Computed values

| Formula | Space group | System | Theory | Remark | Result |
|---|---|---|---|---|---|
| bare amorphous InGaZnO4 substrate | - | surface Ga atom (bonded to 3 O, and to F of the adsorbate; 1.1 Å below the adsorbate-free surface's top heavy atom) beside intact adsorbed MoF6, adsorbed at a surface density of 0.86 × 10¹⁴ per cm² | r2SCAN+rVV10 | one small patch, and a learned potential made the glass; partly dissociated, with a bond stretched by over 18%; a bond of the surface opens | shortest bond length Ga-O 1.79 Å; longest bond length Ga-O 1.88 Å; bond length Ga-F (to the adsorbate) 1.83 Å |
| clean Al(111) | - | Hf atom (in Cl3Hf; bonded to 3 Cl, and to 3 Al of the surface) of the adsorbed product of the step HfCl4 → HfCl3* + Cl*, adsorbed at a surface density of 0.91 × 10¹⁴ per cm² | PBEsol ΔSCF on r2SCAN+rVV10 geometries | not checked against measurements; the product may have lower forms; less sure for a transition metal in a compound | core-level Hf 4f7/2 binding-energy shift (relative to Hf bonded to 4 Cl in gaseous HfCl4, after adding the adsorbate-free surface's work function) -4.10 eV |
| titanium trialuminide | I4/mmm | freestanding 1.07-nm-thick (001)-oriented thin film, D022 structure, 5 atomic layers, both faces Al-terminated, 300 K, current along [010] | RPBE on rescaled r2SCAN geometries | not checked against measurements | ballistic conductance per width 5.94 G₀/nm; ballistic conductance per cross-sectional area 0.425 ×10¹⁵ S/m²; ratio to the bulk's ballistic conductance per area 0.791; ratio to the bulk's conductivity (at the same constant relaxation time) 0.569 |
| gas-phase reaction NbF5(NHMe2) → NbF5 + HNMe2 | - | - | a collision-limit estimate on PBE0-D3(BJ) | not checked against measurements | log10 of an upper bound on the high-pressure rate constant in s⁻¹ (200 °C) 4.6; log10 of an upper bound on the high-pressure rate constant in s⁻¹ (300 °C) 7.0; log10 of an upper bound on the high-pressure rate constant in s⁻¹ (400 °C) 8.7 |
| hydroxylated monoclinic ZrO2(-111), with 4.5 bridging OH per nm² | - | reaction C2H3O2* + H2O → AcOH + OH* at a full inhibitor layer of acetic acid (bound by AcOH + OH* → C2H3O2* + H2O; 4.5 per nm²), 1.33 nm² cell | r2SCAN+rVV10 | this method missed its lab check on layers' densities and losses; a higher saddle may lie on the way; the saddle may be that of another motion | activation barrier (from the adsorbed state) 1.40 eV; transition-state energy (relative to the separated reactants) 0.17 eV |
| Al2O3 | R-3c | corundum-type structure, in tension along [2-1-10], other stresses relaxed | r2SCAN | not checked against measurements; in r2SCAN an instability sets in before the peak | engineering tensile strain at the peak stress 17.5 % |
| Si52N56H16 model of Si-rich a-SiN:H with 13% hydrogen content | - | reaction Si-N + NH3 → Si-NH2 + H-N of one molecule with one Si-N bond, at one 1.78 Å bond picked as typical, with the attacked Si bonded to 3 N and 1 Si, and the leaving N to 3 Si at angles of 116° and 122° to the bond | PBE0-D3(BJ) on r2SCAN+rVV10 geometries | the same calculation in r2SCAN+rVV10 missed its lab check on reaction energies; the glass is a bond-switching model; the attacked bond doesn't fully break | reaction energy (from the free gas and the empty glass, negative if favourable) 1.38 eV |
| wurtzite GaN with 12.5% Li and 25% Si on the cation sublattice | - | fully relaxed, single Ga30Si12Li6N48 SQS | r2SCAN+rVV10 | - | mean Born effective charge of N (perpendicular to c) -2.56 e; mean Born effective charge of N (along c) -2.66 e |
| gaseous C7F8 | - | name: octafluorotoluene | PBE0-D3(BJ)//ωB97X-D3(BJ) | this method's mean absolute error is over its lab check's limit | adiabatic electron affinity 0.85 eV |
| aqueous cleavage of the Si-O bond of Si(OH)2-O in the ring Si(OH)2O(Si(OH)2O)3 (a cluster model of SiO2) by HF with H3O⁺ | - | extra explicit H2O: 3, etchant: 1 mol/L, preassociated, mechanism: associative | ωB97M-V/C-PCM//B3LYP-D4 | this method missed its lab check | Gibbs energy barrier at 25 °C (largest rise from the reactants or any minimum reached first) 52.5 kJ/mol; log10 of the Eyring rate per bond in s⁻¹ (25 °C, 1 mol/L of preassociated etchant) 3.6 |
| β-Si3N4 | P63/m | interstitial O, net spin 1 μB at charge +1 and 0 μB at charge 0, in a metastable form at charge 0 | HISS | from an extrapolated curve; such barriers missed their lab check, and real ones can be far lower | classical capture barrier from the configuration-coordinate curves (hole capture at charge 0) 0.00 eV |
| gaseous PbOCl | - | name: chlorooxolead | ωB97M-V//ωB97X-D3(BJ) | - | change in the cation's energy on relaxing from the neutral's geometry (the cation is rearranged) -2.04 eV; change in the anion's energy on relaxing from the neutral's geometry -0.50 eV |
| gas-phase negative ion formation via e⁻ + HNC → CN⁻ + H | - | parent molecule: hydrogen isocyanide | PBE0-D3(BJ)//ωB97X-D3(BJ) | not checked against measurements | thermochemical threshold energy at 0 K 0.95 eV |
| the reaction PF* → F* + P* on Mo/N-terminated β-Mo2N(001) | - | - | harmonic transition-state theory on RPBE//rev-vdW-DF2 | the saddle is mainly another motion than the bond's breaking | log10 of the forward rate constant in s⁻¹ (200 °C) 7.8; log10 of the forward rate constant in s⁻¹ (300 °C) 8.6; log10 of the forward rate constant in s⁻¹ (400 °C) 9.2; log10 of the backward rate constant in s⁻¹ (300 °C, per site at unit coverages) -1.3 |
| an extra Cu atom in densified amorphous SiO2 | - | Fermi level at mid-gap | DD-PBE0 on r2SCAN geometries | not checked against measurements; the glass is a bond-switching model | most stable charge state 1 e |
| gas-phase ion-pair formation e⁻ + ZnCl(NMe2) → ZnCl⁻ + NMe2⁺ + e⁻ | - | - | PBE0-D3(BJ)//ωB97X-D3(BJ) | not checked against measurements; a ground state's spin is unsure; the ion is taken intact, though it has a lower isomer | thermochemical threshold energy at 0 K 9.30 eV |
| amorphous-phase SiO2 | - | reaction Si-O + H2O → Si-OH + H-O of one molecule with one Si-O bond, one site picked for a low-lying product, d(Si–O) = 1.65 Å, ∠Si–O–Si = 157°, attacked Si bound to 4 O, leaving O to 2 Si | transition-state theory on r2SCAN+rVV10 | not checked against measurements; a learned potential made the glass; no tunnelling or back reaction | log10 of the prefactor in s⁻¹ (including the zero-point term, 25 °C) 14.4; log10 of the rate constant in s⁻¹ (once the molecule is beside the bond, 400 °C) 10.2; log10 of the rate per bond in s⁻¹ (in equilibrium with the gas at 1 bar, 400 °C) 2.1; log10 of the prefactor in s⁻¹ (including the zero-point term, 400 °C) 13.6; log10 of the rate constant in s⁻¹ (once the molecule is beside the bond, 900 °C) 11.4; log10 of the rate per bond in s⁻¹ (in equilibrium with the gas at 1 bar, 900 °C) 3.4 |
| isolated neutral H–K atom pair | - | different orbitals for different spins, lowest state found | scalar-relativistic r2SCAN | - | net number of unpaired spins (1.4 Å apart) 0.00; net number of unpaired spins (1.5 Å apart) 0.00; net number of unpaired spins (1.6 Å apart) 0.00; net number of unpaired spins (1.8 Å apart) 0.00 |
| shorted metal-ferroelectric-metal structure of Pca2_1 Hf0.5Zr0.5O2(001) with Mo(110) as top and bottom electrodes | - | 8 cation planes thick, ordered alloy, bcc Mo strained to fit the film, abrupt single-domain model, polarization counted from cubic fluorite, with 1/2 O removed and 1/2 F added for each outermost cation at its top interface, polarized away from the top interface, planes counted from the interface that the polarization points away from | r2SCAN+rVV10 | not checked against measurements | density of states at the Fermi level in cation plane 1 0.096 per eV per cation; density of states at the Fermi level in cation plane 2 0.0061 per eV per cation; density of states at the Fermi level in cation plane 3 0.00035 per eV per cation; density of states at the Fermi level in cation plane 4 3.1e-05 per eV per cation; density of states at the Fermi level in cation plane 5 5e-05 per eV per cation; density of states at the Fermi level in cation plane 6 0.00068 per eV per cation |
| amorphous In-Ga-Zn oxide (In:Ga:Zn = 1:4:1) | - | In atom (neighbours O at 2.10, 2.13, 2.14, 2.15 and 2.18 Å; nearest metal Ga at 2.98 Å; 7.6 Å from the defect) at an O vacancy holding one H (charge 0; as H on metal; the missing O was bonded to 1 In, 1 Ga and 2 Zn; nearest metals Zn at 1.7 Å, Zn at 1.9 Å, Ga at 2.2 Å, In at 2.4 Å and Ga at 3.5 Å) | r2SCAN | not checked against measurements; a learned potential made the glass; this method's Ga and In couplings were 30 to 70% too small in two measured radicals; the isotropic part lacks core polarization; this form is never the stable one in HSE06 | isotropic ¹¹⁵In hyperfine coupling 84.4 MHz; principal ¹¹⁵In hyperfine value (smallest in size) 81.6 MHz; principal ¹¹⁵In hyperfine value (middle in size) 82.4 MHz; principal ¹¹⁵In hyperfine value (largest in size) 89.2 MHz |
| amorphous In-Ga-Zn oxide (In:Ga:Zn = 5:1:6) | - | Zn atom (bonded to 4 O and 1 H; to 4 O without the defect; 2.21 Å from the defect) at interstitial H (charge -1; as H on metal; nearest metals In at 1.8 Å, Zn at 2.2 Å, Zn at 2.5 Å, Zn at 3.2 Å and In at 3.3 Å) | LAK on r2SCAN geometries | such values missed their lab check; a learned potential made the glass; usually not the lowest form at this charge; the sign means little, as η is near 1 | quadrupole coupling C_Q of ⁶⁷Zn 24.0 MHz |
| HfO2:Sc (6.25 cat%) in the monoclinic P21/c phase with compensating V_O on 1.56% of sites | - | fully relaxed, single Hf30Sc2O63 SQS | PBEsol | not checked against measurements | energy relative to the polar Pca21 phase -60.6 meV per formula unit |
| gas-phase ion-pair formation e⁻ + RuCpMe → RuCp⁺ + CH3⁻ + e⁻ | - | - | ωB97M-V//ωB97X-D3(BJ) | not checked against measurements | thermochemical threshold energy at 0 K 8.56 eV |
| the aqueous oxidation of the Ge-Si bond of Ge(SiH3)2(OH)-SiH3 (a cluster model of SiGe) by HO2⁻ | - | 3 further explicit waters, etchant at 1 mol/L, multistep oxidation | ωB97M-V/C-PCM//B3LYP-D4 | this method missed its lab check | Gibbs energy of the reactant complex relative to the separated reactants (25 °C) 5.4 kJ/mol; Gibbs energy of the first transition state relative to the separated reactants (Si-O forms, 25 °C) 25.8 kJ/mol; Gibbs energy of the first intermediate relative to the separated reactants (with the bond whole, 25 °C) -6.2 kJ/mol; Gibbs energy of the second transition state relative to the separated reactants (Ge-Si breaks, 25 °C) 5.9 kJ/mol; Gibbs energy of the second intermediate relative to the separated reactants (with the bond broken and nothing in its place, 25 °C) -22.8 kJ/mol; Gibbs energy of the third transition state relative to the separated reactants (Ge-O forms and O-O breaks, 25 °C) 18.0 kJ/mol |